First-principles data

When Y2Pd2Sn (P4/mbm) is calculated with r2SCAN meta-GGA, the real part of the dielectric constant at a wavelength of 633 nm is 1.2 and the absorptive part ε_2 of the complex permittivity for 633 nm light is 16.
We ran r2SCAN meta-GGA on Ti2NiGa3 (Pmm2) and found that its real part of the dielectric constant at a wavelength of 633 nm is 3.5 and its absorptive part ε_2 of the complex permittivity for 633 nm light is 17.
We ran r2SCAN meta-GGA on Y2Ge2Bi (P4/mbm) and found that its real part of the dielectric constant at a wavelength of 633 nm is 0.18 and its absorptive part ε_2 of the complex permittivity for 633 nm light is 19.
When SnNbS2 (P-6m2) is calculated with r2SCAN meta-GGA, the real part of the dielectric constant at a wavelength of 633 nm is 2.9 and the absorptive part ε_2 of the complex permittivity for 633 nm light is 14.
When Ag3Au4Ge (I4/mmm) is calculated with r2SCAN meta-GGA, the real part of the dielectric constant at a wavelength of 633 nm is -15 and the absorptive part ε_2 of the complex permittivity for 633 nm light is 16.
When CeBe13 (Fm-3c) is calculated with r2SCAN meta-GGA, the real part of the dielectric constant at a wavelength of 633 nm is 2.8 and the absorptive part ε_2 of the complex permittivity for 633 nm light is 16.
We ran r2SCAN+rVV10 on CsMo3Te3 (P63/m) and found that its real part of the dielectric constant at a wavelength of 633 nm is 13 and its absorptive part ε_2 of the complex permittivity for 633 nm light is 6.5.
When Y2Pd3Al5 (Ibam) is calculated with r2SCAN meta-GGA, the real part of the dielectric constant at a wavelength of 633 nm is -2.2 and the absorptive part ε_2 of the complex permittivity for 633 nm light is 14.
We ran r2SCAN meta-GGA on Ti3Ni4P4 (Immm) and found that its real part of the dielectric constant at a wavelength of 633 nm is 6.6 and its absorptive part ε_2 of the complex permittivity for 633 nm light is 21.
When CoNiIr2 (C2/m) is calculated with r2SCAN meta-GGA, the real part of the dielectric constant at a wavelength of 633 nm is -16 and the absorptive part ε_2 of the complex permittivity for 633 nm light is 27.
When CaYPtGa (Amm2) is calculated with r2SCAN meta-GGA, the real part of the dielectric constant at a wavelength of 633 nm is -9.2 and the absorptive part ε_2 of the complex permittivity for 633 nm light is 13.
We ran r2SCAN meta-GGA on Sc2Rh3Al (P4/mmm) and found that its real part of the dielectric constant at a wavelength of 633 nm is -1.9 and its absorptive part ε_2 of the complex permittivity for 633 nm light is 14.
We ran r2SCAN meta-GGA on CaYMg2Au4 (P4/mmm) and found that its real part of the dielectric constant at a wavelength of 633 nm is -13 and its absorptive part ε_2 of the complex permittivity for 633 nm light is 6.2.
We ran r2SCAN meta-GGA on Pd8Cu (I4/mmm) and found that its real part of the dielectric constant at a wavelength of 633 nm is -17 and its absorptive part ε_2 of the complex permittivity for 633 nm light is 19.
When Ca3LaTe4 (I4/mmm) is calculated with r2SCAN+rVV10, the real part of the dielectric constant at a wavelength of 633 nm is 4.5 and the absorptive part ε_2 of the complex permittivity for 633 nm light is 0.62.
We ran r2SCAN meta-GGA on Pt2AgB (Cmcm) and found that its real part of the dielectric constant at a wavelength of 633 nm is -1.4 and its absorptive part ε_2 of the complex permittivity for 633 nm light is 23.